HSE06 hybrid DFT predicts that a complex of substitutional aluminum on the gallium site and substitutional magnesium on the gallium site (Al_Ga–Mg_Ga) in β-Ga2O3 (charge +1, spin 1, on the Ga site with 6 O at a mean 2.00 Å and the Ga site with 6 O at a mean 2.00 Å, about C1 symmetry, nucleus: Ga with 4 O at 1.81 to 1.92 Å, 1.92 Å from the atom with the most spin) (remark: the isotropic part lacks core polarization) has a smallest-magnitude principal value of the ⁶⁹Ga hyperfine tensor of -36.7 MHz, a middle principal value of A(⁶⁹Ga) by magnitude of -39.0 MHz and a principal value of A(⁶⁹Ga) with the greatest magnitude of -40.8 MHz.

HSE06 hybrid DFT gives a complex of substitutional nitrogen on the phosphorus site and substitutional oxygen on the phosphorus site (N_P–O_P) in zincblende GaP (charge 0, spin 1/2, about Cs symmetry, nucleus: Ga with 1 N at 2.02 Å and 3 P at 2.38 to 2.40 Å, 3.35 Å from the atom with the most spin) (remark: the isotropic part lacks core polarization) a smallest-magnitude principal value of the ⁶⁹Ga hyperfine tensor of 89.7 MHz, a middle principal value of A(⁶⁹Ga) by magnitude of 91.0 MHz and a principal value of A(⁶⁹Ga) with the greatest magnitude of 105 MHz.

HSE06 hybrid DFT gives substitutional rhodium on the gallium site (Rh_Ga) in wurtzite GaN (P63mc, #186) (charge +1, spin 1/2, about C1 symmetry, nucleus: Ga with 4 N at 1.94 to 1.99 Å, 3.24 Å from the atom with the most spin) (remark: the isotropic part lacks core polarization) a smallest-magnitude principal value of the ⁶⁹Ga hyperfine tensor of 23.0 MHz, a middle principal value of A(⁶⁹Ga) by magnitude of 23.6 MHz and a principal value of A(⁶⁹Ga) with the greatest magnitude of 30.5 MHz.